First-principles data

Formula, Symmetry, Method, N(E) within ~0.4 eV of E_F [states/eV per atom]
triclinic Ti₄CO₅, #2, HSE, 0.263